DFT results

| Formula | Symmetry | Functional | Remark | Magnetic moment [μB/atom] |
|---|---|---|---|---|
| Ag<sub>2</sub>Ni<sub>2</sub>Mo<sub>3</sub>O<sub>12</sub> | No. 19 | r2SCAN+U | the magnetic order is undecided | 0.00 |